{"formula": "monoclinic C12H16N6O2", "sg": "C2/c", "xc": "r2SCAN+rVV10", "me* (DOS) [m0]": 7.4, "NC (300 K) [cm^-3]": 5.1e+20, "gap to the next-higher conduction band [eV]": 0.04, "mh* [m0]": 4.7, "DOS effective mass m*_DOS (holes) [m0]": 7.4, "effective DOS Nv (T = 300 K) [cm^-3]": 5e+20}
{"formula": "cubic NbFeOsGa", "sg": "F-43m", "xc": "r2SCAN meta-GGA", "nearest-neighbour Fe–Ga distance [Å]": 2.66, "nearest-neighbour Nb–Fe distance [Å]": 2.66, "nearest-neighbour Nb–Os distance [Å]": 2.66}
{"formula": "orthorhombic MnIrGa", "sg": "Pnma", "xc": "r2SCAN meta-GGA", "density of states at the Fermi energy including spin-orbit interaction [per eV per atom]": 0.34}
{"formula": "BaNiH6", "sg": "R-3m", "xc": "r2SCAN meta-GGA", "energy above the convex hull [meV per atom]": 0.0, "cohesive energy of the solid [eV per atom]": 2.93, "theoretical density [g/cc]": 3.84}
{"formula": "ZrCuSiAs-type LaMnAsO", "sg": "P4/nmm", "xc": "r2SCAN shifted to the HSE06 gap", "n⊥c (λ = 589 nm)": 3.37, "refractive index along the c axis at 589 nm": 3.09}
{"formula": "cubic MgIn2VF6", "sg": "Fm-3m", "xc": "r2SCAN+U", "CBM effective mass [m0]": 0.42}
{"formula": "rhombohedral Na6TiBr8", "sg": "R-3m", "xc": "r2SCAN+U+rVV10", "per-atom electron population of the occupied Ti(3d) states": 2.6, "titanium 3d band centre (filled states only, valence band top at zero) [eV]": -1.03, "per-atom electron population of the occupied Br(4p) states": 5.7, "bromine 4p band centre (filled states only, valence band top at zero) [eV]": -3.35}
{"formula": "Ba2GaAl4Ge3", "sg": "P-4m2", "xc": "r2SCAN meta-GGA", "average Bader volume per Ba atom [Å³]": 26.1, "average Bader volume per Ga atom [Å³]": 26.4, "average Bader volume per Al atom [Å³]": 13.8, "average Bader volume per Ge atom [Å³]": 32.0}
{"formula": "tetragonal Ni9PdSb2", "sg": "P4/mmm", "xc": "r2SCAN meta-GGA", "local magnetic moment on Pd [Bohr magnetons]": 0.18}
{"formula": "orthorhombic Pd2Au5In", "sg": "Pbam", "xc": "r2SCAN meta-GGA", "imaginary part of the interband dielectric function at 0.5 eV": 143, "imaginary part of the interband dielectric function at 0.75 eV": 77, "imaginary part of the interband dielectric function at 1 eV": 45, "imaginary part of the interband dielectric function at 1.25 eV": 26, "imaginary part of the interband dielectric function at 1.5 eV": 15, "imaginary part of the interband dielectric function at 2 eV": 11}
{"formula": "monoclinic K2MnVCl6", "sg": "P2_1/c", "xc": "r2SCAN+U", "local magnetic moment on Mn [Bohr magnetons]": 4.50, "local magnetic moment on V [Bohr magnetons]": 2.55}
{"formula": "orthorhombic CaLaPdGa", "sg": "Amm2", "xc": "r2SCAN meta-GGA", "avg. Bader charge (Ca) [e]": 1.32, "avg. Bader charge (La) [e]": 1.31, "avg. Bader charge (Pd) [e]": -1.53, "avg. Bader charge (Ga) [e]": -1.10}